Computed values

Bi2SeSI2 in Pmc21 by DFT (LDA) (remark: doubtful: the cell and its end members may not have kept one structure) => mixing enthalpy with respect to Pnma BiSI and Pnma BiSeI 3.560 meV atom⁻¹
Bi4SeS3I4 in Pm by DFT (LDA) (remark: doubtful: the cell and its end members may not have kept one structure) => mixing enthalpy with respect to Pnma BiSI and Pnma BiSeI 1.677 meV atom⁻¹